Calculated properties

1. orthorhombic Sr2Sc4S5O3 (Amm2): DFT (r2SCAN) (remark: doubtful: the cell and its end members may not have kept one structure) energy of mixing from SrSc2O4 and SrSc2S4 in the Cmcm structure 132.7 meV/atom